{"formula": "Ca-Ta co-doped wurtzite GaN with 16.7% Ca and 8.33% Ta on the cation sites", "case": "fully relaxed, single Ga36Ca8Ta4N48 SQS", "xc": "r²SCAN", "remark": "the same calculation in r2SCAN+rVV10 missed its lab check", "ε_∞ perpendicular to c": 5.75, "ε_∞,∥": 5.85}
{"formula": "NH2NH* → NH2* + NH* on Ru(10-11)", "xc": "harmonic transition-state theory on optB88-vdW//rev-vdW-DF2", "remark": "the same calculation in rev-vdW-DF2 missed its lab check on barriers", "log10(k_f/s⁻¹) at 200 °C": 9.3, "log10(k_f/s⁻¹) at 300 °C": 10.0, "log10(k_f/s⁻¹) at 400 °C": 10.6, "log10 of the reverse reaction rate per site in s⁻¹ at unit coverages and 300 °C": -7.2}
{"formula": "SiH(NMe2)3 adsorbed on amorphous Si3N4 with 4.3 NH2 and 4.3 NH per nm²", "case": "coverage 0.86 per nm², intact", "xc": "rev-vdW-DF2//r²SCAN+rVV10", "remark": "not checked against measurements; one small patch, and a learned potential made the glass; the surface is metastable, as it has a lower form", "ΔE_ads (negative means binding) [eV]": -0.70}
{"formula": "3C-SiC", "sg": "F-43m, #216", "case": "Cr_Si center, charge-neutral, N↑ − N↓ = 2", "xc": "r²SCAN + T-matrix and Boltzmann transport", "remark": "this method missed its lab check; leaves out scattering by the defect's spin or reorientation; may not be converged in the phonon mesh", "lattice thermal conductivity at 300 K for a defect concentration of 1 × 10¹⁷ cm⁻³ [W m⁻¹ K⁻¹]": 504, "κ_lat(300 K) at a defect concentration of 1×10¹⁸ cm⁻³ [W m⁻¹ K⁻¹]": 495, "κ_L at 300 K with 1 × 10¹⁹ defects/cm³ [W m⁻¹ K⁻¹]": 438, "κ_L at 300 K with 1 × 10²⁰ defects/cm³ [W m⁻¹ K⁻¹]": 287, "lattice thermal conductivity (LTC) with 1 × 10^21 defects/cm^3 at T = 300 K [W m⁻¹ K⁻¹]": 143}
{"formula": "a-Al2O3 slab with 7.2 surface OH per nm²", "case": "reaction O-H* + Ru(EtCp)2 → O-Ru(EtCp)* + EtCpH (Ru(EtCp)2 = bis(ethylcyclopentadienyl)ruthenium) at a full inhibitor layer of butylphosphonic acid (bound by BuPO3H2 + OH* → PC4H10O3* + H2O; 5.4 per nm²), lateral cell area: 1.11 nm²", "xc": "r²SCAN+rVV10", "remark": "not checked against measurements; from a constrained structure, not a true saddle; one patch of a glass that a learned potential made; the reference layer relaxed to a lower form; the slab has a lower form", "transition-state energy relative to the separated reactants [eV]": 11.57, "activation barrier from the adsorbed state [eV]": 12.30, "shift of the transition-state energy by the inhibitor, inhibited less uninhibited surface, each at its best site [eV]": 10.70}
{"formula": "clean Cu(111)", "case": "reaction [C6H13S]* + HfCl4 → Cl* + [C6H13S]HfCl3 at a full inhibitor layer of hexanethiol (bound by HexSH → C6H13S* + ½ H2; 6.1 per nm²), 1.48 nm² supercell, gas pressure 10 Pa", "xc": "transition-state theory on rev-vdW-DF2//r²SCAN+rVV10", "remark": "not checked against measurements; from a constrained structure, not a true saddle; with estimated vibrations", "common logarithm of the forward reaction rate coefficient (per second, from the adsorbed state) at 250 °C": -21.7}
{"formula": "amorphous InGaZnO_x (In/Ga/Zn molar ratio 1/1/2)", "case": "O atom (bonded to 1 In and 3 Zn at 2.00 to 2.08 Å), pristine structure from quench run 4", "xc": "r²SCAN", "remark": "such values missed their lab check; a learned potential made the glass", "¹⁷O C_Q [MHz]": -1.07, "η (EFG)": 0.55}
{"formula": "bilayer H-WSTe (top, S-W-Te upward)/WSe2 (bottom) with stacking order AbA CbC", "case": "atomic planes listed from the bottom, A/B/C for anions, layers strained to share one in-plane unit cell", "xc": "r²SCAN+rVV10", "remark": "not checked against measurements", "energy measured from that of the AbA BaB registry [meV per unit cell]": 13.08, "perpendicular distance between facing atomic planes of neighbouring layers [Å]": 3.200, "potential step ΔV (upper minus lower vacuum) [mV]": 1386.8, "frequency of the shearing vibration between rigid layers [cm-1]": 12.0, "interlayer breathing mode of rigid layers [cm-1]": 23.5, "Δn_e transferred from the lower to the upper layer [×10¹² cm⁻²]": 2.76}
{"formula": "the gas-phase reaction Ti(C5Me5)(NMe2)3 → Ti(C5Me5)H(NMe2)2 + MeN=CH2", "xc": "transition-state theory on ωB97M(2)//PBE0-D3(BJ)", "remark": "not checked against measurements", "base-10 logarithm of the high-pressure limiting rate constant (in s⁻¹) at 200 °C": -10.4, "base-10 logarithm of the high-pressure limiting rate constant (in s⁻¹) at 300 °C": -6.4, "base-10 logarithm of the high-pressure limiting rate constant (in s⁻¹) at 400 °C": -3.5}
{"formula": "clean W(110) vs. a-Si3N4, σ(NH2) = 4.3 nm⁻², σ(NH) = 4.3 nm⁻²", "case": "initial uptake of HfCl4 after the inhibitor p-toluidine (100 Pa; a full layer wherever it stays), precursor pressure at the surface 10 Pa", "xc": "transition-state theory on r²SCAN+rVV10 (no better than guessing on published processes)", "remark": "this method missed its lab check on sticking probabilities; first steps on ideal surfaces, not a film's selectivity; one patch of a glass that a learned potential made; the limits are for a further step that takes 1 s or no time; the slab has a lower form; this approach missed its lab check on selectivity; uptake on Si3N4 may be too high", "lower bound on log10 of the ratio of uptake rates, W(110) to Si3N4, at 150 °C": -9.4, "lower bound on log10 of the ratio of uptake rates, W(110) to Si3N4, at 250 °C": -10.3, "lower bound on log10 of the ratio of uptake rates, W(110) to Si3N4, at 350 °C": -9.5, "upper bound on log10 of the uptake-rate ratio, W(110) to Si3N4, at 150 °C": 0.0, "upper bound on log10 of the uptake-rate ratio, W(110) to Si3N4, at 250 °C": -3.9, "upper bound on log10 of the uptake-rate ratio, W(110) to Si3N4, at 350 °C": -4.1}
{"formula": "GaF3(s)", "sg": "R-3c", "case": "etch reaction GaF3(s) + 2 HI(g) → GaFI2(g) + 2 HF(g)", "xc": "HSE06-D3(BJ)//r²SCAN+rVV10", "remark": "only r2SCAN+rVV10 has a lab check's verdict", "energy change of the overall reaction per etched atom [eV]": 1.14}
{"formula": "Si substituting for Ti at the coincidence interface of C54 TiSi2(001) with Si-terminated 3C-SiC(111)", "case": "substituting on the most open Ti site, one antisite atom per 0.59 nm², matched at 3:7 surface cells, rotated by 10.7°, SiC strained by 1.6% and 1%, with a the shortest axis and c the longest", "xc": "r²SCAN", "remark": "not checked against measurements; an idealized interface, with no sites tried inside the SiC", "ΔE_seg from a substitutional site in bulk TiSi2 (negative = attractive) [eV]": -0.50}
{"formula": "MoSi2(10-11) surface reaction CH3C(CH3)NH* → CH3C(CH3)N* + H* (hexagonal crystal structure, Si-terminated slab)", "xc": "RPBE//rev-vdW-DF2", "reaction barrier measured from the adsorbed reactant [eV]": 0.97, "transition-state energy relative to the gas-phase reactant [eV]": 0.28}
{"formula": "gas-phase reaction Cu(acnac) → Cu + acnac", "case": "acnac: 4-methylamino-3-penten-2-onato", "xc": "a collision-limit estimate on ωB97M(2)//PBE0-D3(BJ)", "remark": "not checked against measurements", "upper bound on log10(k∞/s⁻¹) at 200 °C": -22.4, "upper bound on log10(k∞/s⁻¹) at 300 °C": -15.5, "upper bound on log10(k∞/s⁻¹) at 400 °C": -10.6}
{"formula": "Mo(110) with one threefold-site O atom per two top-layer Mo atoms (2×1 periodicity)", "case": "C atom (bonded to O and Ru, and to 2 Mo of the surface) of intact adsorbed tricarbonyl(2,3-dimethylbutadiene)ruthenium, surface coverage 0.89 nm⁻²", "xc": "r²SCAN on r²SCAN+rVV10 geometries", "remark": "at best metastable, as a reacted form is lower", "ground-state Bader charge of C [e]": 0.32, "Bader charge on core-ionised C, counting the hole's positive charge [e]": -0.35, "number of electrons gained by the adsorbate on core-hole formation from Bader analysis, which overestimates the charge transfer": 1.05}
{"formula": "tetragonal rutile SnO2", "case": "Ni_Sn center, charge state 0, defect concentration 1×10²⁰ cm⁻³, T = 300 K, within the RTA", "xc": "HSE06 (partly with r²SCAN force constants) + T-matrix and Boltzmann transport", "remark": "the same calculation in r2SCAN missed its lab check", "frequency at which the cumulative κ_L reaches 50% of its total [THz]": 2.7, "MFP at the 50% point of the phonon thermal conductivity accumulation function [nm]": 91}
{"formula": "Li-Ta co-doped wurtzite GaN with 8.33% Li and 8.33% Ta on the cation sites", "case": "σ = 0, monodomain, single SQS configuration, Ga40Li4Ta4N48", "xc": "r²SCAN+rVV10", "remark": "not checked against measurements", "elastic modulus C11 [GPa]": 308, "elastic modulus C12 [GPa]": 129, "elastic modulus C13 [GPa]": 93, "elastic modulus C33 [GPa]": 290, "elastic modulus C44 [GPa]": 83}
{"formula": "amorphous InGaZnO4 of low density (5.24 g/cm³)", "case": "O atom (neighbours Ga at 1.81 Å (which has 3 O), Zn at 1.94 Å (4 O), Zn at 1.95 Å (4 O); 2.88 Å from the defect) at an O vacancy (charge +1; the missing O was bonded to 2 Ga and 1 Zn; nearest metals Ga at 1.7 Å, Ga at 1.8 Å, Zn at 3.3 Å, Ga at 3.9 Å and In at 3.9 Å)", "xc": "HSE06 on r²SCAN geometries", "remark": "not checked against measurements; a learned potential made the glass; this form is never the stable one in HSE06", "¹⁷O isotropic hyperfine coupling constant [MHz]": -39.6, "smallest-magnitude principal component of the oxygen-17 hyperfine interaction [MHz]": -29.7, "¹⁷O hyperfine principal value (intermediate in magnitude) [MHz]": -29.9, "largest-magnitude principal value of the ¹⁷O hyperfine tensor [MHz]": -59.2}
{"formula": "thermal ALD of Ir on Ir(111) using sequential pulses of (MeCp)Ir(CHD), O2 and H2", "case": "doses: 10 Pa for 2 s then 100 Pa for 10 s then 100 Pa for 10 s, with 5 s purges, chd: 1,3-cyclohexadiene", "xc": "a mean-field microkinetic model on rev-vdW-DF2 (worse than guessing on published processes)", "remark": "this model missed its lab check; the model has no sink for the precursor's carbon, so any that stays limits growth; etching; that may be false, as this functional puts deposition too far uphill; the outcome rests on a by-product's vapour pressure, which is very unsure; etching may be this functional's error", "net per-cycle Ir growth at 400 °C [atoms/nm²]": -5.2}
{"formula": "Ti(CH3)2* + H* reaction yielding Ti(CH3)* + CH4* on the Si-terminated (021) face of TiSi2 in the C49 structure (axis convention a < c < b)", "xc": "harmonic transition-state theory on rev-vdW-DF2", "remark": "this method missed its lab check on barriers; a bond is so stretched that an adsorbate may be little more than its pieces; the barrier may be far too high, as the path may not begin at the reactant's lowest pose; the path may not begin at the reactant's pose", "base-10 logarithm of the per-site forward rate constant in s⁻¹ at 200 °C and unit coverages": 2.3, "base-10 logarithm of the per-site forward rate constant in s⁻¹ at 300 °C and unit coverages": 4.4, "base-10 logarithm of the per-site forward rate constant in s⁻¹ at 400 °C and unit coverages": 5.8}
{"formula": "F-43m SiGe with [Bi_Ge] = 1.5×10²¹ cm⁻³ (6.25% of Ge sites)", "case": "ordered alloy supercell, periodic charge-neutral doping, pristine r2SCAN lattice constants, SOC not included", "xc": "LAK on r²SCAN geometries", "remark": "not checked against measurements", "Fermi energy measured from the bottom of the conduction band for rigid filling of the undoped host bands with as many electrons [eV]": 0.348, "rigid-band DOS at E_F of the host at the same n-type carrier concentration [per eV per cm³]": 7e+21}
{"formula": "amorphous HfO2 on amorphous SiO2", "case": "O atom (bonded to 2 Si at 1.57 Å with an angle of 174°; 6.0 Å into the amorphous SiO2 from the interface) in a stack", "xc": "HSE06", "remark": "one small model of the interface", "ground-state IAO charge of O [e]": -0.93}
{"formula": "amorphous InGaZnO_x (In/Ga/Zn molar ratio 2/1/1)", "case": "O atom (bonded to 1 In and 2 Ga; 3.93 Å from the defect) at an O vacancy holding one H (charge +1; as H on metal; the missing O was bonded to 3 In and 1 Zn; nearest metals In at 1.9 Å, In at 2.2 Å, In at 2.3 Å, Ga at 3.5 Å and Zn at 3.5 Å)", "xc": "r²SCAN", "remark": "not checked against measurements; a learned potential made the glass; includes a lasting rearrangement of the glass; without the cell's charged background, about 0.2 eV higher per unit of positive charge; with the core hole its sign may differ", "initial-state oxygen 1s core-electron binding energy minus its mean value in the film without defects [eV]": 0.10, "initial-state O 1s core-level binding energy shift relative to the same atom in the defect-free structure [eV]": -0.09}
{"formula": "GaSb", "sg": "F-43m, #216", "case": "beryllium on a gallium site at an antiphase domain boundary lying on (110), in the q = -1 charge state", "xc": "HSE06 on r²SCAN geometries (VASP)", "remark": "not checked against measurements", "segregation energy at the site closest to the fault plane (negative = bound) [eV]": 0.199, "segregation energy at the lowest-energy site near the fault (negative = bound) [eV]": -0.014}